DFT results

compound, symmetry, case, functional, remark, mean electron effective mass [electron masses]
C₆H₃Cl₃, "C2/c, #15", at 2 GPa, HSE06+D3, -, 2.83
CSe₂, "Pbcn, #60", at 6 GPa, r2SCAN+D3(BJ), doubtful, 0.58
C₄H₆AuF₆N₂P, "Pa-3, #205", +1% uniaxial strain along [110], rVV10, -, 1.81
Sr₂Ta₂O₇, "C2/m, #12", -, PBEsol, -, 2.01
AlS, "Pnnm, #58", -, r²SCAN, -, 1.28
ordered Sc₀.₂Al₀.₈N, "Immm, #71", -, LAK, -, 0.57
rhombohedral S, "R-3, #148", -, rev-vdW-DF2, -, 0.76
CsLuCdTe₃, "Cmcm, #63", -, optB88-vdW, doubtful, 0.43
PbBeZn₂S₄, "P3m1, #156", on the lattice of PbBeZn2Se4, r²SCAN, -, 1.14
ordered Cd₀.₆Zn₀.₄Se₀.₄Te₀.₆, "R3m, #160", +4.5% shear strain between [1-100] and [0001], PBEsol, -, 0.06
C₄H₁₀Se, "P1, #1", -, rVV10, -, 0.93
C7H8S, P21, "+3.6% biaxial strain in the (010) plane, other dimensions held", HSE06+D3(BJ), -, 1.34
Sc₂Al₂B₃N₇, "Imm2, #44", -, TASK, -, 0.53
ZnInGeN₃, "Cc, #9", -, r²SCAN, -, 0.14
NaAgTlAlS₄, "I-4, #82", -, WC, -, 0.26
CH₃F, "P2₁/c, #14", -, TASK, -, 1.24
Tl4CdHgSi2Te8, P-42m, -, vdW-DF-cx, doubtful, 0.17
Pb₅Se₂I₆, "C2/m, #12", -, r2SCAN+rVV10, -, 0.45
ordered NaLiMg₀.₅Zn₀.₅Te₂, "Cm, #8", +3.6% uniaxial strain along [010], PBEsol, -, 0.16
Ge20H46N2O2Zn2, P-1, -, LDA, -, 0.88
PbCd₃SeTe₃, "Pmm2, #25", -, HLE17, -, 0.50
Na₅CuO₂Te, "P4/mmm, #123", +1.2% shear strain between [100] and [001], r²SCAN, doubtful: the cell may not be fully relaxed, 0.62
ordered In₀.₅Al₀.₅P, "P3m1, #156", on the lattice of InAlAs2, r²SCAN, -, 0.12
CaPb₃Ge₂O₈, "C2, #5", -, r²SCAN, -, 1.28